Simulation summary

Formula, Symmetry, Theory, Wavenumber of the lowest-lying optical phonon at the Brillouin zone centre (negative if imaginary) [1/cm]
Ti₄N₅, I4/m, r2SCAN, 88.94